Calculated properties

According to r²SCAN+rVV10 with HSE06 band edges, V(Cs) in monoclinic C6H4CsNO3 (space group P2_1/c) (in equilibrium with the phases into which the crystal would decompose) (remark: further charges may be stable) has an E_form (E_F at midgap) of 1.96 eV.
At the r²SCAN with HSE06 band edges level, Bi(i) in tetragonal scheelite BVO (in the growth that favours it most) shows an E_form (E_F at midgap) of 2.06 eV.
At the r²SCAN with HSE06 band edges level, Zr on Cu's site in CuInZrSe3 (space group Cmcm) (in the growth that favours it most) (remark: further charges may be stable) shows an E_form (E_F at midgap) of 1.31 eV.
According to r²SCAN+rVV10 with HSE06 band edges, H(i) in orthorhombic ordered InAs0.25P0.75 (space group Amm2) (in the growth that favours it most) (remark: further charges may be stable) has an E_form (E_F at midgap) of 1.52 eV.
At the r²SCAN with HSE06 band edges level, a vanadium dopant on a Sc site in monoclinic ordered Sc0.25Ga0.75N (space group Cm) (in the growth that favours it most) (remark: further charges may be stable) shows an E_form (E_F at midgap) of -0.81 eV.
According to r²SCAN with HSE06 band edges, Tb(i) in cubic Tb3Cu3Sb4 (space group I-43d) (in the growth that favours it most) has an E_form (E_F at midgap) of 5.78 eV.
At the r²SCAN with HSE06 band edges level, Cu on C's site in 4H-SiC (space group P63mc) (site 2a at 0 0 0.19, in the growth that favours it most) (remark: further charges may be stable) shows an E_form (E_F at midgap) of 5.83 eV.
According to r²SCAN+rVV10 with HSE06 band edges, Ge vacancy in GeSiS3 (space group P21/c) (in the growth that favours it most) (remark: further charges may be stable) has an E_form (E_F at midgap) of 0.83 eV.
At the r²SCAN with HSE06 band edges level, Sc(Y) in orthorhombic yttrium scandate (space group Pnma) (in the growth that favours it most) (remark: further charges may be stable) shows an E_form (E_F at midgap) of 0.66 eV.
At the r²SCAN with HSE06 band edges level, Ca(Na) in tetragonal sodium tetrahydroborate (space group P4_2/nmc) (in equilibrium with the phases into which the crystal would decompose) shows an E_form (E_F at midgap) of 0.10 eV.
At the r²SCAN with HSE06 band edges level, P(Ga) in monoclinic Sr3Ga2P4 (space group C2/c) (in the growth that favours it most) (remark: further charges may be stable) shows an E_form (E_F at midgap) of 1.24 eV.
At the r²SCAN with HSE06 band edges level, O(S) in hexagonal KNbS2 (space group P6_3/mmc) (in the growth that favours it most) shows an E_form (E_F at midgap) of 1.16 eV.
According to r²SCAN with HSE06 band edges, V(Be) in monoclinic Be2Si2As3P (space group C2) (in the growth that favours it most) (remark: further charges may be stable) has an E_form (E_F at midgap) of 1.95 eV.
According to r²SCAN+rVV10 with HSE06 band edges, H(i) in orthorhombic HgCd2SeS2 (space group Cmc2_1) (in the growth that favours it most) has an E_form (E_F at midgap) of 1.02 eV.
At the r²SCAN+rVV10 with HSE06 band edges level, Nb(Mo) in 2H-molybdenum diselenide (in the growth that favours it most) shows an E_form (E_F at midgap) of -0.27 eV.
According to r²SCAN+rVV10 with HSE06 band edges, Be(i) in tetragonal Hg4BeSe5 (space group I-4) (in the growth that favours it most) (remark: further charges may be stable) has an E_form (E_F at midgap) of 0.80 eV.